First-principles data

When a neutral N interstitial in TiTaAl4 [I-4m2] (24-atom cell, from the pure elements) is calculated with r2SCAN, the E_form is -0.75 eV.